Computed values

clean W(110), surface W atom (bonded to 10 W, and to Cl of the adsorbate; level with the adsorbate-free surface's top heavy atom; one of 4 alike) beside intact adsorbed Si2Cl6, coverage = 0.88/nm2 / r²SCAN ΔSCF on r²SCAN+rVV10 geometries (remark: its lab check passed, but had no case like this; at best metastable, as a reacted form is lower) / core-level W 4f7/2 binding energy (from the Fermi level, calibrated to one measured line) 31.20 eV / core-level W 4f7/2 binding-energy shift (relative to the substrate's own line) -0.19 eV / initial-state part of the W 4f7/2 shift (relative to the substrate's own line) -0.01 eV / final-state (screening) part of the W 4f7/2 shift (relative to the substrate's own line) -0.18 eV